Computed values

* (-111)-oriented monoclinic HfO2 after surface hydroxylation (2.3 × 10¹⁴ terminal and 2.3 × 10¹⁴ bridging OH groups/cm²), Sn atom (in C6H18N3Sn; bonded to 3 N, and to 2 O of the surface) of the adsorbed product of the step O-H* + Sn(NMe2)4 → O-Sn(NMe2)3* + HNMe2, 0.76 nm⁻² coverage: r²SCAN+rVV10 (remark: the product may have lower forms) minimum Sn–N bond length 2.05 angstrom, longest Sn–N bond length 2.14 angstrom, shortest adsorbate–surface Sn–O distance 1.96 angstrom, d_max(Sn–O) to the surface 2.24 angstrom, height above the topmost non-hydrogen atom of the adsorbate-free surface 0.9 angstrom